- C15 NaPt2 (space group Fd-3m): PET-OMAD-S (machine-learned potential) (remark: without LO-TO splitting) highest Γ-point phonon frequency 251 1/cm
- Li3As (space group Fm-3m): DFT-PBE (remark: without LO-TO splitting) highest Γ-point phonon frequency 373 1/cm
- TiTaN2 (space group R-3m): DFT-r2SCAN mean density of states in a window of roughly ±0.2 eV centred on EF 0.412 states/eV per atom, mean carrier speed at the Fermi energy 8.186 10⁵ m/s
- trigonal Al4PAs3 (space group P3m1): GFN1-xTB (tight binding) bulk modulus 68 GPa
- Ni3Ag3GaBi (space group Pmm2), at 2.5 GPa: DFT-PBEsol cell parameter a 3.930 angstrom, b 5.525 angstrom, c lattice constant 5.742 angstrom, ρ 10.37 g cm⁻³, mean nearest-neighbour (NN) spacing 2.555 angstrom, minimum first-shell distance around Ag 2.625 angstrom
- monoclinic silicon dioxide (space group C2/c), +1.6% biaxial strain in the (010) plane, other dimensions held: AM05 E_strain 1.765 meV atom⁻¹, direction-averaged in-plane stress σip (positive for tension) 1.522 GPa
- trigonal lanthanum yttrium oxide (space group P-3m1): DFT-HSE06 calculated band-gap energy 5.55 eV
- VMoGe4 (space group P21/m), -3% uniaxial strain along [100], other dimensions held: DFT-PBEsol mean nearest-neighbour (NN) spacing 2.535 angstrom, minimum first-shell distance around V 2.504 angstrom, longest V–neighbour distance in the first coordination sphere 2.860 angstrom
- HfVO4 (space group Cmmm), +1.5% uniaxial strain along [001]: DFT-PBEsol total magnetic moment per atom 0.17 μB/atom
- orthorhombic ScTaPt2 (space group Amm2): DFT-PBEsol calculated band-gap energy 0.00 eV
- monoclinic InAl2BN4 (space group Pm): DFT-PBE conduction-band effective mass 0.28 m₀
- orthorhombic Li2Fe2F7 (space group Imm2): PBE+U highest spin magnetic moment among all atomic sites 4.430 Bohr magnetons
- monoclinic BaV2O5 (space group C2): PBE+U cell parameter a 17.06 angstrom, b 4.016 angstrom, c lattice constant 9.217 angstrom, β angle of the conventional unit cell 103.9 degrees
- hexagonal TaSiC2 (space group P6_3mc): DFT (LDA) formation energy from the elements 0.10 eV per atom
- monoclinic GaSbTe3 (space group Cc): DFT-PBE (remark: doubtful) reciprocal of the direction-averaged inverse hole effective mass 0.909 m₀
- InBPAs (space group R3m): DFT-PBE ρ 4.895 g cm⁻³, mean nearest-neighbour (NN) spacing 2.224 angstrom, cell parameter a 3.719 angstrom, c lattice constant 19.68 angstrom, ⟨d⟩ from the B site to its 4 NNs 2.183 angstrom
- 2H-SnS2 (space group P-3m1), -0.8% biaxial strain in the (0001) plane: HSE06@PBE calculated lowest direct bandgap 2.699 eV; vs measured: unstrained SnS2 (CdI2 type (C6), P-3m1): smallest direct gap 2.88 eV (direct transition, optical absorption)
- monoclinic MgCdZn2S4 (space group Pm), +1.5% biaxial strain in the (001) plane: HSE06@PBE calculated band-gap energy 2.85 eV
- cubic NiFe (space group Pm-3m): DFT (LDA) mean density of states in a window of roughly ±0.2 eV centred on EF 1.582 states/eV per atom, near-EF spin polarization -81.52 %, highest spin magnetic moment among all atomic sites 2.837 Bohr magnetons; vs measured: Fe0.5Ni0.5 (alloy, Fm-3m): ordered moment 2.54 μB (single crystal, for Fe, 300 K, disordered, neutron scattering)
- orthorhombic Ti2N2O (space group Cmc2_1), +0.5% uniaxial strain along [100]: DFT-PBEsol (remark: doubtful) reciprocal of the direction-averaged inverse hole effective mass 1.980 m₀
- monoclinic GeNb3C3Sn (space group Pm): DFT-PBE cell volume per atom 17.6 Å^3/atom
- trigonal CoZnO2 (space group P3m1), +1.5% biaxial strain in the (0001) plane, other dimensions held: LDA+U (remark: not the ground state) total magnetic moment per atom 0.75 μB/atom
- orthorhombic TaWMo (space group Amm2): DFT-r2SCAN calculated band-gap energy 0.00 eV
- tetragonal Sr2TiCoO6 (space group P4/mmm), +3% uniaxial strain along [001]: DFT-PBEsol (remark: doubtful) E_strain 6.019 meV atom⁻¹